Calculated properties

When a Te dopant on a Se site in a sheet of MgPSe3 (on 1 of 24 sublattice sites) is calculated with DFT-HSE06, the IP is 6.5 eV.